Simulation summary

HSEsol gives Zr2CrWTa4C8 (space group P-1) (remark: doubtful: it includes the strain energy of another functional's geometry) an energy of mixing from ZrCrTa2C4 and ZrWTa2C4 in the C2/m structure of -6.095 meV/atom.